We ran DFT (r2SCAN) on CrB-type ScSi ((100) plane strained biaxially by +1%) and found that its volume is 18.4 Å³ per atom. When Pb5SnZnSe7 [No. 160] (P = 1.5 GPa) is calculated with DFT (PBEsol), the volume is 25.9 Å³ per atom. We ran HISS on Mo3C [No. 62] and found that its volume is 12.4 Å³ per atom. When ordered In0.75Ga0.25P [No. 38] ((001) plane strained biaxially by +2.25%) is calculated with PET-OMat-S (machine-learned potential), the volume is 25.5 Å³ per atom. We ran PET-OMat-S (machine-learned potential) on CoNi7B4 [No. 38] and found that its volume is 8.7 Å³ per atom. When FeCo3Pt4Ni6 [No. 6] is calculated with EAM (force field), the volume is 12.0 Å³ per atom. We ran DFT (r2SCAN) on TiSiC2 [Pmm2] and found that its volume is 11.3 Å³ per atom. When FeCo4In5 [No. 123] is calculated with PET-OMat-S (machine-learned potential), the volume is 15.5 Å³ per atom. When Pt3CuGe6 [R-3m] (+1% uniaxial strain along [0001]) is calculated with DFT (r2SCAN), the volume is 17.6 Å³ per atom. When InGaAl2BP5 [No. 8] is calculated with hybrid DFT (HSE06), the volume is 19.3 Å³ per atom. When CaPtSb2 [No. 129] is calculated with DFT (PBEsol), the volume is 23.6 Å³ per atom. We ran DFT (PBEsol) on In3Ga4SbAs6 [No. 160] ((0001) plane strained biaxially by +1%) and found that its volume is 26.3 Å³ per atom.